With HSE06, we obtain for Ba$_{4}$MoO$_{12}$Sn$_{3}$ (I4/mmm, no. 139) a calculated electronic band gap of 1.9 eV.